r2SCAN+rVV10 run on tetragonal MnTlOSe in P4/nmm finished: net magnetization = 0.98 Bohr magnetons per atom
DFT (r2SCAN) run on cubic FeHf₃ in Pm3̄n (remark: not the ground state) finished: net magnetization = 0.24 Bohr magnetons per atom
DFT (PBEsol) run on Ag2Co8Ni in C2/m finished: net magnetization = 1.26 Bohr magnetons per atom
SOGGA11 run on hexagonal gadolinium oxide finished: net magnetization = 2.80 Bohr magnetons per atom
DFT (r2SCAN) run on Co5PdNi2 in R3m, at 15 GPa finished: net magnetization = 1.34 Bohr magnetons per atom
PBEsol+SOC run on Rb3RhO4 in I4/mmm finished: net magnetization = 0.25 Bohr magnetons per atom
DFT (r2SCAN) run on rhombohedral Cu₅PtCo in R3m, (0001) in-plane biaxial strain of +2.4% finished: net magnetization = 0.26 Bohr magnetons per atom
DFT (PBEsol) run on MnCr2B4 in Immm finished: net magnetization = 0.18 Bohr magnetons per atom
DFT (PBEsol) run on cubic Mn₆Zr₂B in Fm3̄m, parallel magnetic moments finished: net magnetization = 1.20 Bohr magnetons per atom
DFT (PBEsol) run on Fe4PtPdNi2 in Cmmm, at 5 GPa finished: net magnetization = 1.59 Bohr magnetons per atom
DFT (PBEsol) run on tetragonal AlCrF₆ in P4/mmm, uud state finished: net magnetization = 0.12 Bohr magnetons per atom
HSE12 run on tetragonal manganese mononitride (MnN) in I4/mmm, (001) in-plane biaxial strain of +2% finished: net magnetization = 0.00 Bohr magnetons per atom
TM run on monoclinic Ni₇Fe₅ in C2/m finished: net magnetization = 1.48 Bohr magnetons per atom
hybrid DFT (HSE06) run on D03 triiron aluminide, -2.4% axial strain in the [111] direction (remark: doubtful: the cells may be in different spin or electronic states, so their differences needn't come from the stated change) finished: net magnetization = 2.07 Bohr magnetons per atom [experiment: unstrained Fe3Al (Fm-3m): saturation moment per atom 1.3 μB]
hybrid DFT (HSE06) run on tetragonal MoFePb₂O₆ in I4/m (remark: doubtful) finished: net magnetization = 0.40 Bohr magnetons per atom
TASK run on rhombohedral Sb₄MnSe₈ in R3̄m, with the lattice vectors of Ti₄MnSe₈ finished: net magnetization = 0.32 Bohr magnetons per atom
DFT (r2SCAN) run on CoNi3Cu4 in P-4m2 finished: net magnetization = 0.41 Bohr magnetons per atom
v2-sregTM run on trigonal Pd₂PtFe in P3m1, with the lattice vectors of FeCoPd₂ finished: net magnetization = 0.91 Bohr magnetons per atom
DFT (PBEsol) run on orthorhombic FePdOTe in Pmmn, parallel magnetic moments finished: net magnetization = 0.77 Bohr magnetons per atom
DFT (PBEsol) run on monoclinic Pt₃PdCo₄ in Cm, shear strain of +1.5% between the [100] and [010] directions finished: net magnetization = 1.12 Bohr magnetons per atom
DFT (PBEsol) run on tetragonal OsBa₂P₂ in I4/mmm, at a pressure of 1 GPa finished: net magnetization = 0.05 Bohr magnetons per atom
DFT (r2SCAN) run on tetragonal Ni₂Co₃Si₅ in P4/mmm finished: net magnetization = 0.24 Bohr magnetons per atom
DFT (r2SCAN) run on monoclinic MnHfSe₄ in C2/m finished: net magnetization = 0.51 Bohr magnetons per atom
DFT (PBEsol) run on rhombohedral TiGaInScO₆ in R3, with the lattice vectors of ScInGaCrO₆ finished: net magnetization = 0.08 Bohr magnetons per atom